Simulation summary

At the r²SCAN with spin–orbit coupling level, KTl3(SeO3)2 in P-3m1 shows a spin-orbit-induced spin splitting in the valence band of 0.00 meV, a k-linear spin-splitting coefficient of the valence band of 0.00 eV Å, a conduction-electron spin splitting of 0.00 meV and a k-linear conduction-band spin-splitting coefficient of 0.00 eV Å. At the HSE06 level, C10H18Cl3N2O5Tb in P-1 (remark: 4f levels left out) shows a calculated energy band gap of 3.90 eV. At the r2SCAN level, Cs2LiVO4 in Cmc2_1 shows a bulk elastic modulus of 32 GPa. At the r2SCAN level, GdFe2GeP in I4mm shows a formation energy of -0.64 eV per atom.